Calculated properties

DFT (LDA) gives WMoC2 (Amm2) a density of states within about 0.2 eV of the Fermi level of 0.194 states/eV per atom. hybrid DFT (HSE06) gives BaCa2MgO (P4/mmm) a density of states within about 0.2 eV of the Fermi level of 0.421 states/eV per atom, a shear modulus (Hill average) of 21.98 GPa, a Young's modulus (Hill average) of 54.24 GPa, an elastic constant C11 of 55.47 GPa, an elastic constant C12 of 35.61 GPa and an elastic constant C13 of 15.99 GPa. BEEF-vdW predicts that Pd₅FeV₂ (I4/mmm, No. 139) (lattice fixed to that of Co₂FePd₅) has a density of states within about 0.2 eV of the Fermi level of 1.139 states/eV per atom, a spin polarisation near the Fermi level of -24.02 % and a largest spin moment on one atom of 3.218 μB. hybrid DFT (HSE06) predicts that AuPtSc (I4mm, No. 107) has a density of states within about 0.2 eV of the Fermi level of 0.413 states/eV per atom and a mean Fermi velocity of 5.860 10⁵ m/s. SOGGA predicts that Sn₂Ge₅C (Cmm2, No. 35) (biaxially strained by +0.8% in the (100) plane) has a density of states within about 0.2 eV of the Fermi level of 0.170 states/eV per atom, an energy relative to the unstrained cell of 1.137 meV/atom and a mean in-plane stress, positive in tension of 0.946 GPa. rSCAN gives MoCu (Pmmn) a density of states within about 0.2 eV of the Fermi level of 0.584 states/eV per atom and a mean Fermi velocity of 4.422 10⁵ m/s. DFT (r2SCAN) predicts that WVO₂ (R-3m, No. 166) has a density of states within about 0.2 eV of the Fermi level of 0.670 states/eV per atom and a mean Fermi velocity of 3.387 10⁵ m/s. DFT-PBEsol gives CuCa₂O₃ (Immm, No. 71) (-3% [100] uniaxial strain, lateral dimensions fixed) a density of states within about 0.2 eV of the Fermi level of 0.115 states/eV per atom, an energy relative to the unstrained cell of 6.666 meV/atom and a uniaxial stress, positive in tension of -6.002 GPa. hybrid DFT (HSE06) predicts that V2AlC MAX phase (P63/mmc) (-0.5% biaxial strain in the (10-10) plane) has a density of states within about 0.2 eV of the Fermi level of 0.415 states/eV per atom, an energy relative to the unstrained cell of 0.808 meV/atom and a mean in-plane stress, positive in tension of -2.231 GPa. DFT-PBEsol gives Al₂Ru₃Ta (P4/mmm, No. 123) (lattice fixed to that of TaRu₃In₂) a density of states within about 0.2 eV of the Fermi level of 0.449 states/eV per atom. optB88-vdW gives Cu₂Ni₃La (P6/mmm, No. 191) (biaxially strained by -1.2% in the (0001) plane) a density of states within about 0.2 eV of the Fermi level of 0.590 states/eV per atom, an energy relative to the unstrained cell of 3.169 meV/atom and a mean in-plane stress, positive in tension of -2.912 GPa. WC predicts that Sc₂ZnO (R3m, No. 160) has a density of states within about 0.2 eV of the Fermi level of 0.794 states/eV per atom and a mean Fermi velocity of 2.314 10⁵ m/s. LDA (VWN) gives C40 NbSi₂ a density of states within about 0.2 eV of the Fermi level of 0.380 states/eV per atom. DFT (r2SCAN) gives Sc₃Sb₂S (Immm, No. 71) a density of states within about 0.2 eV of the Fermi level of 0.362 states/eV per atom. DFT (r2SCAN) gives Y2AgGa (P4/mmm) a density of states within about 0.2 eV of the Fermi level of 0.584 states/eV per atom, a mean Fermi velocity of 4.293 10⁵ m/s, a Drude plasma energy (mean over directions) of 3.835 eV, a Drude plasma energy (in the basal plane) of 3.874 eV, a Drude plasma energy (along c) of 3.755 eV and a resistivity times mean free path, ρλ (mean over directions) of 17.03 10⁻¹⁶ Ω m². LDA (VWN) gives ZnAu₂Al₃ (P4/mmm, No. 123) a density of states within about 0.2 eV of the Fermi level of 0.279 states/eV per atom. DFT-PBEsol gives GaCuCaBa (R3m, No. 160) a density of states within about 0.2 eV of the Fermi level of 0.720 states/eV per atom, a mean Fermi velocity of 3.244 10⁵ m/s, a Drude plasma energy (mean over directions) of 2.895 eV, a Drude plasma energy (in the basal plane) of 2.980 eV, a Drude plasma energy (along c) of 2.716 eV and a resistivity times mean free path, ρλ (mean over directions) of 24.80 10⁻¹⁶ Ω m². DFT (LDA) predicts that Mg2Pd (I4/mcm) (remark: doubtful) has a density of states within about 0.2 eV of the Fermi level of 0.262 states/eV per atom. mBEEF predicts that ZrHf₂Se₂Te₄ (P3m1, No. 156) has a density of states within about 0.2 eV of the Fermi level of 0.158 states/eV per atom. optB88-vdW predicts that NiFePt₂Ca₄N₂ (I4/mmm, No. 139) (biaxially strained by +1.6% in the (001) plane) has a density of states within about 0.2 eV of the Fermi level of 0.344 states/eV per atom, a spin polarisation near the Fermi level of -7.91 % and a largest spin moment on one atom of 1.681 μB. DFT-PBEsol gives BaGa2 (I41/amd) a density of states within about 0.2 eV of the Fermi level of 1.195 states/eV per atom, a resistivity times mean free path, ρλ (mean over directions) of 17.23 10⁻¹⁶ Ω m², a resistivity times mean free path, ρλ (in the basal plane) of 15.08 10⁻¹⁶ Ω m² and a resistivity times mean free path, ρλ (along c) of 24.10 10⁻¹⁶ Ω m². hybrid DFT (HSE06) gives AlB2-type ZrB₂ (+1% biaxial strain in (10-10), no Poisson relaxation) a density of states within about 0.2 eV of the Fermi level of 0.083 states/eV per atom, an energy relative to the unstrained cell of 4.088 meV/atom and a mean in-plane stress, positive in tension of 6.297 GPa. DFT (r2SCAN) gives Ga₂Co₃Ge₂ (Immm, No. 71) a density of states within about 0.2 eV of the Fermi level of 0.471 states/eV per atom. OFR2 gives Mo₃NbTi (R3m, No. 160) a density of states within about 0.2 eV of the Fermi level of 0.683 states/eV per atom.